DFT results

Crystal & Symmetry & System & Functional & Remark & Mean nearest-neighbour (NN) spacing [Å] & Geometric slab thickness excluding atomic radii [Å] & Shortest nearest-neighbor distance [Å] \\
\hline
Ta2NbVN4 & P-6m2 & (11-20) surface, 7.2 Å film & DFT-r2SCAN & doubtful & 2.089 & 5.771 & 1.954 \\
Ga₂Ta₄C & Pbam & (100) face, 10.8 Å film & DFT-r2SCAN & - & 2.296 & 9.716 & 2.108 \\